Simulation summary

Ta2O5 in Cmmm, started as P2/m by r²SCAN0 (remark: doubtful: it includes the strain energy of another functional's geometry) → energy relative to the Cmmm phase 0.01 meV atom⁻¹
Ti-Ir compound TiIr in #123 by RPA@r²SCAN → energy relative to the Cmmm phase 11.15 meV atom⁻¹